Tb3FeAlS7 [P63] by r2SCAN meta-GGA => electric field gradient Vzz at Fe 15.4 ×10²¹ V/m², EFG asymmetry parameter η at the Fe site 0.09, electric field gradient Vzz at Al -0.21 ×10²¹ V/m², EFG asymmetry parameter η at the Al site 0.37, Al quadrupolar coupling magnitude 0.743 MHz, highest Al NQR frequency 0.217 MHz